First-principles data

Crystal & Symmetry & Case & Theory & Remark & ¹⁹⁵Pt hyperfine A-tensor eigenvalue closest to zero [MHz] & Intermediate-magnitude principal value of the ¹⁹⁵Pt hyperfine tensor [MHz] & Principal component of A(¹⁹⁵Pt) with the largest absolute value [MHz] & Core-polarization term of ¹⁹⁵Pt A$_{iso}$ [MHz] \\
\hline
diamond cubic silicon & Fd$\bar{3}$m & Pt$_\text{Si}$-S$_\text{Si}$, charge 0, spin 1, about C3v symmetry, nucleus: Pt with 3 Si at 2.32 to 2.33 Å and 1 S at 2.42 Å, part of the defect and with the most spin & HSE & transition-metal guests' couplings missed their lab check; the ground state is unsure; sensitive to the k-mesh; much of the isotropic part may be the PAW potential's error; rough, as it's sensitive to the k-mesh; the orbital term is left out, and may be large & -167 & -167 & -596 & -128 \\